Computed values

Crystal	Symmetry	Case	Method	Result	observed
monoclinic C4Nb2VW	Cm	-	DFT-r2SCAN	density 9.062 g/cm³; mean distance to the nearest neighbour 2.154 Å; lattice constant a 7.569 Å; lattice constant b 2.967 Å; lattice constant c 7.680 Å; β of the conventional cell 95.17 °	-
tetragonal Cu4Si2Y	I4/mmm	-	DFT-r2SCAN	density 6.794 g/cm³; mean distance to the nearest neighbour 2.475 Å; lattice constant a 6.268 Å; lattice constant c 4.967 Å; mean distance from the Si site to its 10 nearest neighbours 2.570 Å	-
orthorhombic Co2W	Cmcm	-	DFT-r2SCAN	density 14.07 g/cm³; mean distance to the nearest neighbour 2.497 Å; lattice constant a 3.566 Å; lattice constant b 11.08 Å; lattice constant c 3.606 Å; mean distance from the Co site to its 12 nearest neighbours 2.556 Å	-
TiCu2Pt	P4mm	-	DFT-r2SCAN	density 11.30 g/cm³; mean distance to the nearest neighbour 2.570 Å; lattice constant a 2.821 Å; lattice constant c 6.833 Å; mean distance from the Pt site to its 13 nearest neighbours 2.766 Å	-
HfNiGa	I4mm	-	DFT-r2SCAN	density 11.21 g/cm³; mean distance to the nearest neighbour 2.579 Å; lattice constant a 3.027 Å; lattice constant c 9.928 Å; mean distance from the Hf site to its 14 nearest neighbours 2.925 Å	-
AlAs	-	-0.75% equibiaxial strain in (110)	DFT-r2SCAN	density 3.737 g/cm³; mean distance to the nearest neighbour 2.446 Å; shortest distance from Al to its first shell of neighbours 2.446 Å; longest distance from Al to its first shell of neighbours 2.454 Å; strain normal to the (110) plane 0.449 %	unstrained AlAs (zincblende, F-43m): density = 3.76 g/cm³ (calculated from lattice parameter)
trigonal Cd2SSe	P3m1	-	DFT-r2SCAN	density 5.133 g/cm³; mean distance to the nearest neighbour 2.577 Å; lattice constant a 4.253 Å; lattice constant c 6.936 Å; shortest distance from Cd to another atom 2.550 Å	-
tetragonal Cu3TaTi4	P4/mmm	-	DFT-PBEsol	density 7.982 g/cm³; mean distance to the nearest neighbour 2.689 Å; lattice constant a 2.745 Å; lattice constant c 15.54 Å; mean distance from the Ta site to its 8 nearest neighbours 2.846 Å	-
trigonal BaCaLi2P2	P-3m1	-	DFT-r2SCAN	density 3.174 g/cm³; mean distance to the nearest neighbour 2.762 Å; lattice constant a 4.420 Å; lattice constant c 7.828 Å; mean distance from the Li site to its 3 nearest neighbours 2.567 Å	-
RuPSe	P21/c	-	DFT-r2SCAN	density 7.119 g/cm³; mean distance to the nearest neighbour 2.392 Å; lattice constant a 5.935 Å; lattice constant b 5.948 Å; lattice constant c 6.015 Å; β of the conventional cell 112.0 °	density = 7.14 g/cm³ (arsenopyrite type, 298 K, X-ray density)
rhombohedral AsMgPSn	R3m	-	DFT-r2SCAN	density 3.905 g/cm³; mean distance to the nearest neighbour 2.516 Å; lattice constant a 4.209 Å; lattice constant c 20.70 Å; mean distance from the Mg site to its 4 nearest neighbours 2.556 Å	-
triclinic KScSeTe	P1	-	DFT-r2SCAN	density 4.108 g/cm³; mean distance to the nearest neighbour 2.918 Å; lattice constant a 7.189 Å; lattice constant b 7.193 Å; lattice constant c 8.231 Å; mean distance from Se to its 3 nearest neighbours 2.756 Å	-
orthorhombic Ba2Cl5	Ibam	-	DFT-r2SCAN	density 3.789 g/cm³; mean distance to the nearest neighbour 3.042 Å; lattice constant a 8.257 Å; lattice constant b 16.20 Å; lattice constant c 5.922 Å; mean distance from the Cl site to its first shell of neighbours 3.413 Å	-
tetragonal K4SeTe	P4/mmm	-	DFT-HSE06	density 2.399 g/cm³; mean distance to the nearest neighbour 3.408 Å; lattice constant a 5.612 Å; lattice constant c 7.978 Å; mean distance from the K site to its 10 nearest neighbours 3.763 Å	-
cubic AlIrMgTi	F-43m	+1.6% equibiaxial strain in (001)	DFT-r2SCAN	density 7.962 g/cm³; mean distance to the nearest neighbour 2.703 Å; shortest distance from Al to its first shell of neighbours 2.703 Å; longest distance from Al to its first shell of neighbours 2.703 Å; strain normal to the (001) plane -1.854 %	-
tetragonal Cu2MgS4Sn	P-42m	-	DFT-r2SCAN	density 4.018 g/cm³; mean distance to the nearest neighbour 2.343 Å; lattice constant a 5.518 Å; lattice constant c 5.406 Å; mean distance from the S site to its 4 nearest neighbours 2.375 Å	-